First-principles data

A15 V3Al, iridium-on-aluminum substitution (Ir_Al), 1 in 8; SOGGA; density of states within about 0.4 eV of the Fermi energy: 1.319 states/eV per atom; largest atomic spin magnetic moment: 0.000 μ_B
RhPdZnGa, (110) film, about 8 Å thick, with Sn for the outermost Ga; HSE06; density of states within about 0.2 eV of the Fermi energy: 0.219 states/eV per atom
Cd4HgSeTe4 (space group Cm), (010) surface, 6.8 Å film; PBEsol; E_surf: 0.27 J/m²
Ba2Sn3O8 (space group C2/m); PBEsol; orientationally averaged effective hole mass (harmonic average): 2.096 m_0; median optical excitation energy: 8.425 eV
orthorhombic Au4ZnGe (space group Fddd); PBEsol; volume per atom: 17.4 Å³/atom
monoclinic CaMg5La2 (space group C2/m), neutral antisite lanthanum on the calcium sublattice (La_Ca), 32-atom cell; HISS; density of states within about 0.4 eV of the Fermi energy: 0.611 states/eV per atom
tetragonal La2AgCu4Ge3 (space group P-4m2), neutral antisite germanium on the copper sublattice (Ge_Cu) (site 2 of 3), 30-atom cell, from the pure elements; r2SCAN+SOC (remark: doubtful: it includes the strain energy of another functional's geometry); formation energy E_f: 0.69 eV
orthorhombic ordered Hg0.5Zn0.5S(010) surface (space group Pmn21), 8.0 Å film; Stillinger-Weber (force field); E_surf: 0.70 J/m²